B3LYP-D4/C-PCM with no outer waters gives AuI3²⁻ (aq) (trigonal planar, singlet) a d_min(Au–I) of 2.750 angstrom and a longest Au–I bond distance of 2.945 angstrom.